Calculated properties

| compound | space group | system | theory | softest optical mode frequency at q = 0 (negative if unstable) [cm⁻¹] |
|---|---|---|---|---|
| TiMnRhGe | F-43m | - | PET-OMat-S+D3(BJ) (machine-learned potential) | 223.0 |
| C14H30Cl2N4O8 | P1 | under 4 GPa | PET-MAD-S 1.6+D3(BJ) (machine-learned potential) | 39.75 |